DFT results

Calculations on rutile GeO<sub>2</sub>:F (P42/mnm) with F_O on 2.08% of O sites, 1.5×10²¹ cm⁻³ (periodic array of neutral dopants, at the undoped r2SCAN lattice, no spin-orbit coupling) with TASK on r²SCAN geometries (remark: the same calculation in HSE06 missed its lab check) yield a calculated change in the band gap (undoped host with as many electrons in jellium) of -0.013 eV, a rise of the absorption edge (undoped host with as many electrons in jellium) of 1.449 eV, an optical effective mass (undoped host with as many electrons in jellium) of 0.499 m_e and a unscreened plasma energy (undoped host with as many electrons in jellium) of 2.03 eV.

With r²SCAN, we obtain for cadmium-doped InAlP<sub>2</sub> (P-4m2) with [Cd_In] = 1.4×10²¹ cm⁻³ (12.5% of that sublattice) (ordered alloy, periodic array of neutral dopants, at the undoped r2SCAN lattice, no spin-orbit coupling) (remark: the same calculation in HSE06 missed its lab check) a calculated change in the band gap (undoped host with as many holes in jellium) of 0.054 eV, an optical effective mass (undoped host with as many holes in jellium) of 0.702 m_e and a unscreened plasma energy (undoped host with as many holes in jellium) of 1.63 eV.